Computed values

Calculations on hexagonal lanthanum oxide (space group P-3m1) with DFT (PBEsol) yield an average high-frequency dielectric constant of 4.873, a long-wavelength index of refraction (isotropic average) of 2.207 and a birefringence Δn (ne − no) of -0.016. Measurements on La2O3 (P-3m1) find an electronic permittivity of 4 (from refractive index squared) and a refractive index of 1.89 (at 2000 nm).